Calculated properties

Q: What does r2SCAN+rVV10 give for GaMgAgTe3 in Cm, no. 8?
A: The D_calc is 5.17 g/cc, the energy relative to competing phases is 31 meV atom⁻¹ and the cohesive energy E_c is 3.10 eV atom⁻¹.